DFT results

[DD-r2SCANH] orthorhombic CsBrF2 (Pnnm), at 2 GPa: calculated smallest direct gap = 7.650 eV
[PBEsol] tetragonal Na2KPO4 (I-42m): lowest optical phonon at the zone centre (negative if imaginary) = 115.4 cm⁻¹, mean electronic relative permittivity = 2.420, long-wavelength refractive index (mean over directions) = 1.556, birefringence (extraordinary less ordinary index) = 0.012
[LDA] trigonal TiAs2O6Br2 (P-3): electron effective mass = 0.99 electron masses
[LDA] monoclinic Ca3CoO6 (C2/m): magnetic moment = 0.30 μB per atom
[r2SCAN] rhombohedral NaLaScNbO6 (R3): hole mass (harmonic mean over directions) = 2.132 m_e, highest zone-centre vibration of the computed cell = 715.5 cm⁻¹
[HSE06] monoclinic ordered In0.25Ga0.5Al0.25As (C2/m): formation energy = -0.06 eV per atom
[revPBE0] Ag2SnS2Te (Imm2): calculated smallest direct gap = 1.625 eV
[r2SCAN] SrCaAu2 (Fm-3m) (remark: without LO-TO splitting): highest zone-center phonon = 168 cm⁻¹